Crystal; Symmetry; System; Functional; Remark; Result; observed
Cu₈O₂SeS; F4̄3m, #216; -; MACE-MPA-0 (machine-learned potential); -; volume per atom 17.2 Å^3/atom; -
ZrBrCl; P4/nmm, #129; -; PBE; -; "a 4.633 Å; lattice parameter c 6.428 Å"; -
Zn2GeS4; I-42m; (101) surface, 14.0 Å film; PBE; -; ionization potential 6.20 eV; -
Al3InN4; P-43m; Fe substituting for In, 1 in 4; PBE; -; "total spin magnetic moment of the cell 5.001 μ_B; largest single-site spin moment (m_max) 3.702 μ_B"; -
CaGaN; P4/nmm, #129; -; PBEsol; -; "a 3.532 Å; lattice parameter c 7.464 Å"; a = 3.57, c = 7.558 Å (Z phase, filled θ-CuTi type)
ZrSnS2Se2; P2/m; P substituting for Se, 1 in 8; LDA; doubtful; density of states within about 0.4 eV of the Fermi energy 0.249 states/eV per atom; -
TaNb₂N₃; P6̄m2, #187; (112̄0)-oriented surface, 5.9 Å thick film; r²SCAN; -; E_vac − E_F 4.25 eV; -
YScN₂; P1̄, #2; -; LDA; -; "a 3.283 Å; b lattice parameter 5.697 Å; lattice parameter c 8.674 Å"; -